Simulation summary

## NaRaIrH₆ (F4̄3m), (110) surface plane, 5.6 Å film
r2SCAN+rVV10+SOC results
EA: 1.00 eV

## β-Ca₃N₂, (101̄0) surface plane, 3.5 Å film
TASK results
EA: 0.46 eV

## Na2TiO3, (001) film, about 8 Å thick, with K for the outermost Na
HSEsol results
EA: 0.61 eV

## ceria (CeO₂) (Fm3̄m), (111) surface plane, 12.5 Å film
r2SCAN+SOC results
EA: 4.49 eV
measured: CeO2 (Fm-3m): electron affinity 4 eV (from conduction band minimum versus vacuum)

## ScTaS₄ (P2/m), two-dimensional (2D) nanosheet, 2 layers
r2SCAN+D3(BJ) results
EA: 5.98 eV

## AlNbO₄ (C2/c), (110) surface plane, 8.6 Å film
hybrid DFT (HSE06) results
EA: 3.38 eV

## Sn₂BiSbTe₅ (Cm), (010) surface plane, 12.4 Å film
DFT (r2SCAN) results
EA: 3.92 eV

## NiS₂ (P2₁/c), two-dimensional (2D) nanosheet, 1 layer
vdW-DF3-opt2 results
EA: 4.57 eV

## BeZn2S3 (Imm2), (010) surface, 16.5 Å film
DFT-LDA results
EA: 3.52 eV

## K₂BaCd₂Te₄ (C2/m), (010) surface plane, 6.9 Å film
HISS results
EA: 2.89 eV

## Cd₂OSe (Cmc2₁), (110) surface plane, 10.8 Å film
N12 results
remark: doubtful: the cells may differ in a second way, such as a distortion that only some of them made, so their differences needn't come from the stated change
EA: 4.53 eV

## YAgS2 (P3m1), (11-20) surface, 4.0 Å film
HISS results
EA: 2.89 eV